First-principles data

α-quartz SiO2(0001) with 9.7 F per nm², etch step (*O)2SiF2 + HF(g) + H2O(g) → (*O)SiF3 + *OH + H2O(g) (HF breaking the Si-O back bond, with H2O as the proton's relay), 1.44 nm² cell; RPBE//r2SCAN+rVV10 (remark: r2SCAN+rVV10 missed its lab check on barriers; a barrierless path may exist; a better way to the gas may need less; a state may be no true minimum; the saddle may be that of another motion); overall reaction barrier, taken as the greatest climb from any state to a later one on the energy profile including desorption 1.23 eV